crystal & space group & case & method & result \\
\hline
InZnTi & P63/mmc, no. 194 & - & PBEsol+DMFT & maximum PM-phase persistent d-shell moment 0.274 μB; maximum short-time (τ = 0) d-shell moment 1.750 μB; mass enhancement m*/m 1.284 \\
CrSeBr & C2/m, no. 12 & in the unit cell of CrTeBr & PBEsol+DMFT & maximum PM-phase persistent d-shell moment 3.342 μB; maximum short-time (τ = 0) d-shell moment 3.530 μB \\
ZnFe2Si & P4/mmm, no. 123 & +4.5% axial strain in the [001] direction & PBEsol+DMFT & maximum PM-phase persistent d-shell moment 0.568 μB; maximum short-time (τ = 0) d-shell moment 1.725 μB; mass enhancement m*/m 1.697 \\
Ni5FeAs & P4/mmm, no. 123 & - & PBEsol+DMFT & maximum PM-phase persistent d-shell moment 2.693 μB; maximum short-time (τ = 0) d-shell moment 2.864 μB \\
NiCoIr2Si2 & P3m1, no. 156 & - & PBEsol+DMFT & maximum PM-phase persistent d-shell moment 0.230 μB; maximum short-time (τ = 0) d-shell moment 1.411 μB; mass enhancement m*/m 1.337 \\
Al3CoMn2 & P4/mmm, no. 123 & (001)-plane biaxial strain: +1.5% & PBEsol+DMFT & maximum PM-phase persistent d-shell moment 2.175 μB; maximum short-time (τ = 0) d-shell moment 2.705 μB \\
MnNaO2 & P2/c, no. 13 & -0.75% axial strain in the [001] direction & PBEsol+DMFT & maximum PM-phase persistent d-shell moment 3.888 μB; maximum short-time (τ = 0) d-shell moment 3.967 μB \\
Ru7Co3 & C2/m, no. 12 & - & PBEsol+DMFT & maximum PM-phase persistent d-shell moment 0.255 μB; maximum short-time (τ = 0) d-shell moment 1.578 μB; mass enhancement m*/m 1.338 \\
NiPtFe4 & Cmmm, no. 65 & (001)-plane biaxial strain: +0.8% & PBEsol+DMFT & maximum PM-phase persistent d-shell moment 1.946 μB; maximum short-time (τ = 0) d-shell moment 2.468 μB; mass enhancement m*/m 4.233 \\
InCoMn2N & P4/mmm, no. 123 & (001)-plane biaxial strain: -2% & PBEsol+DMFT & maximum PM-phase persistent d-shell moment 1.882 μB; maximum short-time (τ = 0) d-shell moment 2.590 μB \\
InNi4Sc & F-43m, no. 216 & - & PBEsol+DMFT & maximum PM-phase persistent d-shell moment 0.088 μB; maximum short-time (τ = 0) d-shell moment 1.009 μB; mass enhancement m*/m 1.460 \\
PrPtPdIn & P63mc & - & PBEsol+DMFT & maximum PM-phase persistent d-shell moment 0.016 μB; maximum short-time (τ = 0) d-shell moment 0.720 μB; mass enhancement m*/m 1.004 \\
CaCuO2 & P21/m & - & PBEsol+DMFT & maximum PM-phase persistent d-shell moment 0.846 μB; maximum short-time (τ = 0) d-shell moment 0.937 μB \\
Tl2TaTi3C2 & P3m1, no. 156 & - & PBEsol+DMFT & maximum PM-phase persistent d-shell moment 0.109 μB; maximum short-time (τ = 0) d-shell moment 1.566 μB; mass enhancement m*/m 1.085 \\
Ti4O5 & I4/m, no. 87 & +2% biaxial (001) strain at constant perpendicular cell length & PBEsol+DMFT & maximum PM-phase persistent d-shell moment 0.193 μB; maximum short-time (τ = 0) d-shell moment 1.438 μB; mass enhancement m*/m 1.398 \\
CrCuIn2S4 & Amm2, no. 38 & - & PBEsol+DMFT & maximum PM-phase persistent d-shell moment 4.620 μB; maximum short-time (τ = 0) d-shell moment 4.663 μB \\
Cr2Ti2HfN5 & R3m, no. 160 & (10-10)-plane biaxial strain: -3.6% & PBEsol+DMFT & maximum PM-phase persistent d-shell moment 2.005 μB; maximum short-time (τ = 0) d-shell moment 2.505 μB \\
Pt4WMo & C2/m, no. 12 & (100)-plane biaxial strain: -1.6% & PBEsol+DMFT & maximum PM-phase persistent d-shell moment 0.141 μB; maximum short-time (τ = 0) d-shell moment 1.772 μB; mass enhancement m*/m 1.042 \\
BaPbMnO4 & Fmm2 & on the lattice of BaCaMnO4 & PBEsol+DMFT & maximum PM-phase persistent d-shell moment 2.903 μB; maximum short-time (τ = 0) d-shell moment 3.106 μB \\
PdCoMnV & Pmmm, no. 47 & - & PBEsol+DMFT & maximum PM-phase persistent d-shell moment 1.950 μB; maximum short-time (τ = 0) d-shell moment 2.700 μB; mass enhancement m*/m 3.251 \\
NbK2Br4I2 & I4/mmm, no. 139 & - & PBEsol+DMFT & maximum PM-phase persistent d-shell moment 0.948 μB; maximum short-time (τ = 0) d-shell moment 1.707 μB \\
Ga4NiPt2Y & R-3m, no. 166 & - & PBEsol+DMFT & maximum PM-phase persistent d-shell moment 0.067 μB; maximum short-time (τ = 0) d-shell moment 0.952 μB; mass enhancement m*/m 1.088 \\
VTi2Se6 & C2/m, no. 12 & - & PBEsol+DMFT & maximum PM-phase persistent d-shell moment 0.898 μB; maximum short-time (τ = 0) d-shell moment 1.976 μB; mass enhancement m*/m 1.593 \\
PtCo2Fe4Mn & I4/mmm, no. 139 & - & PBEsol+DMFT & maximum PM-phase persistent d-shell moment 2.970 μB; maximum short-time (τ = 0) d-shell moment 3.305 μB \\